formula  space group  case  method  remark  theoretical shear strength at the first true-stress peak [GPa]  critical engineering shear strain at the stress peak [%]  solute-induced relative change in the ideal shear strength (ISS) of the host [%]
AlN  P6$_{3}$mc, no. 186  ordered alloy with Ge substituting for 1 of 8 Al atoms, wurtzite-type, uncharged Al$_{7}$GeN$_{8}$ cell in space group P3m1, under pure shear stress along [$\bar{1}$2$\bar{1}$0] on (10$\bar{1}$0), remaining stresses relaxed  PBEsol  not checked against measurements; earlier instabilities weren't tested  14.9  24.5  -11.4